Calculated properties

When F solute at the Σ9 (114)[1-10] STGB in bcc W (solute coverage 1.17 atoms/nm²) is calculated with PBEsol (remark: the same calculation in r2SCAN missed its lab check), the most negative segregation energy among the sites, from the most stable site in bulk W (negative = attractive) is -3.27 eV.